Simulation summary

NbMn3Ni5 in No. 146 was studied in DFT-r2SCAN, where its density equals 8.24 g/cm³, its energy relative to the most stable decomposition products equals 188 meV atom⁻¹, its cohesion energy equals 4.47 eV/atom and its DOS(EF) equals 0.73 per eV per atom. AlHf3N5 in P21/m was studied in DFT-r2SCAN, where its density equals 9.40 g/cm³, its energy relative to the most stable decomposition products equals 27 meV atom⁻¹ and its cohesion energy equals 6.97 eV/atom. Pd13Cu19 in Fm-3m was studied in DFT-r2SCAN, where its density equals 10.39 g/cm³, its energy relative to the most stable decomposition products equals 5 meV atom⁻¹, its cohesion energy equals 4.09 eV/atom and its DOS(EF) equals 0.27 per eV per atom. Within DFT-r2SCAN, Cu2NiGeS4 in No. 42 is found to have a density of 4.46 g/cm³, an energy relative to the most stable decomposition products of 12 meV atom⁻¹ and a cohesion energy of 3.93 eV/atom. Cs24Al2Si2Sb6P6Te in No. 147 was studied in DFT-r2SCAN, where its density equals 3.93 g/cm³ and its cohesion energy equals 2.33 eV/atom. Within r²SCAN+rVV10, Y4TiSb5 in No. 166 is found to have a density of 6.05 g/cm³, an energy relative to the most stable decomposition products of 53 meV atom⁻¹, a cohesion energy of 4.81 eV/atom and a DOS(EF) of 0.19 per eV per atom. Al4Ge3SiSe4 in No. 6 was studied in r²SCAN+rVV10, where its density equals 3.87 g/cm³, its energy relative to the most stable decomposition products equals 12 meV atom⁻¹ and its cohesion energy equals 4.14 eV/atom. Ba3SrO3 in No. 129 was studied in DFT-r2SCAN, where its density equals 4.70 g/cm³, its energy relative to the most stable decomposition products equals 41 meV atom⁻¹, its cohesion energy equals 4.74 eV/atom and its DOS(EF) equals 0.18 per eV per atom. NaTi3N4 in No. 166 was studied in DFT-r2SCAN, where its density equals 4.48 g/cm³, its energy relative to the most stable decomposition products equals 11 meV atom⁻¹, its cohesion energy equals 5.88 eV/atom and its DOS(EF) equals 0.28 per eV per atom. CoAl2Si in P21/c was studied in DFT-r2SCAN, where its density equals 4.35 g/cm³, its energy relative to the most stable decomposition products equals 59 meV atom⁻¹, its cohesion energy equals 4.44 eV/atom and its DOS(EF) equals 0.29 per eV per atom. Within r²SCAN+rVV10, Y2ZnAs2Se in No. 160 is found to have a density of 5.46 g/cm³, an energy relative to the most stable decomposition products of 17 meV atom⁻¹ and a cohesion energy of 4.68 eV/atom. Within r²SCAN+rVV10, PtSnO in No. 155 is found to have a density of 10.19 g/cm³, an energy relative to the most stable decomposition products of 403 meV atom⁻¹ and a cohesion energy of 4.96 eV/atom. Within DFT-r2SCAN, Ca3GeS2 in Cmcm is found to have a density of 3.00 g/cm³, an energy relative to the most stable decomposition products of 41 meV atom⁻¹, a cohesion energy of 4.52 eV/atom and a DOS(EF) of 0.24 per eV per atom. Mn4Ni2Cu2N in I4/mmm was studied in DFT-r2SCAN, where its density equals 7.46 g/cm³, its energy relative to the most stable decomposition products equals 100 meV atom⁻¹, its cohesion energy equals 4.07 eV/atom and its DOS(EF) equals 0.35 per eV per atom. In2NbO5 in Pnma was studied in DFT-r2SCAN, where its density equals 6.52 g/cm³, its energy relative to the most stable decomposition products equals 142 meV atom⁻¹, its cohesion energy equals 5.31 eV/atom and its DOS(EF) equals 0.19 per eV per atom. Ni3Mo7O20 in Cmmm was studied in r²SCAN+U, where its density equals 5.86 g/cm³ and its energy relative to the most stable decomposition products equals 20 meV atom⁻¹.